DFT results

r2SCAN molecular dynamics predicts that one impact of a neutral 8 eV He atom on bare W(100) (incident along the normal, on a line that passes 1.41 Å from W at the top and 1.74 Å from W at the top, slab at 0 K, depths below the host's highest atom, negative above it) (remark: one trajectory, not a mean) has a distance from the projectile to its nearest atom (at 24.2 fs) of 1.43 Å, a distance from the projectile to its nearest atom (at 27.3 fs) of 1.59 Å, a distance from the projectile to its nearest atom (at 36.1 fs) of 2.34 Å, a distance from the projectile to its nearest atom (at 39.7 fs) of 2.53 Å, a distance from the projectile to its nearest atom (at 43.2 fs) of 2.86 Å and a distance from the projectile to its nearest atom (at 50 fs) of 3.79 Å.